Calculated properties

Calculations on K2LiScI2Br4 (space group I4/m) with r2SCAN50 (remark: doubtful: it includes the strain energy of another functional's geometry) yield an energy of mixing from K2LiScBr6 and K2LiScI6 in the I4/m structure of -1.135 meV/atom.
Calculations on Br₃I₃K₂LiSc (space group Cm) with r2SCAN50 (remark: doubtful: it includes the strain energy of another functional's geometry) yield an energy of mixing from K2LiScBr6 and K2LiScI6 in the I4/m structure of 1.821 meV/atom.